compound	case	functional	remark	quadrupole coupling C_Q of ⁷¹Ga [MHz]	field-gradient asymmetry η
amorphous InGaZnO4 with a low mass density of 5.53 g cm⁻³	Ga atom (neighbours O at 1.83, 1.93, 2.10 and 2.13 Å; H at 1.63 Å; nearest metal Zn at 2.79 Å; 1.63 Å from the defect) at an O vacancy holding two H (charge 0; as two H on metals; the missing O was bonded to 2 In, 1 Ga and 1 Zn; nearest metals Ga at 1.7 Å, Zn at 2.1 Å, In at 2.5 Å, In at 2.8 Å and Ga at 2.9 Å)	r2SCAN	such values missed their lab check; a learned potential made the glass	24.4	0.34